According to r²SCAN, HfAlC in P1 has a mean atomic volume of 13.9 Å^3/atom. According to r²SCAN, Zn4HfN4 in Pnnm has a theoretical E_g^dir of 0.76 eV. At the r²SCAN level, Cu3MgAl2O6 in C2/m shows a modulus of elasticity in shear of 72 GPa and a tensile modulus of 189 GPa. According to r²SCAN, Ba2SnO3 in P-3m1 has a net spin moment of 0.00 μB/atom. According to r2SCAN+rVV10, GeV2S5 in P-1 has a formation energy of -0.81 eV atom⁻¹. At the r2SCAN+rVV10 level, IrWSe5 in P1 shows a mass density of 8.28 g/cm3, an E_compound − E_competing phases of 42 meV/atom, an E_coh of 4.63 eV atom⁻¹ and an electronic density of states at the Fermi level N(E_F) of 0.25 per eV per atom. At the r²SCAN level, Nb2Mn2Si in C2/m (remark: the magnetic order is undecided) shows a net spin moment of 0.00 μB/atom. At the r2SCAN+rVV10 level, Cd2AlAsS2 in R3m shows a B_0 of 60 GPa. According to r2SCAN+rVV10, SiSO4 in P1 has a mass density of 2.76 g/cm3, an E_compound − E_competing phases of 31 meV/atom and an E_coh of 5.25 eV atom⁻¹. According to HSE06 fit to orders, Monte Carlo, ThVO3 in Pnma (transition: Néel) has a Néel temperature from HSE06 energy mapping of 121 K. According to r²SCAN, RbPO3 in C2/c has a B_0 of 37 GPa. According to PBEsol, Fe6Al9Ge in P4mm has a modulus of elasticity in shear of 110 GPa and a tensile modulus of 269 GPa. At the r²SCAN level, La2BeAlGeSi in P63mc shows a mean atomic volume of 22.2 Å^3/atom. According to r²SCAN, a (10-1)-oriented Al3VO7 surface in C2 has an ionization energy of 7.41 eV. According to r2SCAN+rVV10, AlTe in P6_3/mmc has a net spin moment of 0.00 μB/atom. At the r2SCAN+rVV10 level, a (211)-oriented chalcopyrite CdSnAs2 surface shows a surface formation energy of 0.72 J/m2.